With PET-OMat-S (machine-learned potential), we obtain for Pb2ScVO6 [P4/mmm] an average volume per atom of 13.0 A^3/atom. Calculations on CuMnSb [I-4m2] (-1% uniaxial strain along [110]) with GGA-PBE yield an average Poisson strain of 0.405 %. Calculations on ordered AgBr0.5I0.5 [C2/m] (+1.2% shear, axes [010] and [100]) with PBE+D3(BJ) yield a theoretical electronic band gap of 0.78 eV. With HSE06 hybrid DFT, we obtain for ordered In0.375Al0.625N [P3m1] a theoretical min. direct gap of 1.477 eV. Calculations on a 2D sheet of ReMoO6 (at the lattice parameters of WMoO6) with GGA-PBE yield a mean nearest-neighbour distance of 1.812 Å, a vertical height h between the lowest and highest atoms of 6.344 Å and a ⟨d⟩ from the Re site to its 5 NNs of 1.879 Å. With GGA-PBE, we obtain for trigonal diyttrium dioxide sulfide (biaxial ε_∥ = +2%, (11-20) plane) a hole effective mass (harmonic mean over directions) of 0.919 m₀, an energy difference ΔE with respect to the unstrained lattice of 8.161 meV/atom and a ⟨σ_∥⟩ (tension positive) of 3.981 GPa. With r2SCAN meta-GGA, we obtain for ordered Mg0.375Cd0.25Zn0.375Te [Cmm2] a heat of formation of -0.74 eV per atom. With PET-MAD-S 1.6 (machine-learned potential), we obtain for HfTa2Nb3C6 [Cm] ((100) biaxial strain, ε_∥ = +3%, ε_⊥ = 0) an energy difference ΔE with respect to the unstrained lattice of 35.65 meV/atom and a ⟨σ_∥⟩ (tension positive) of 16.30 GPa.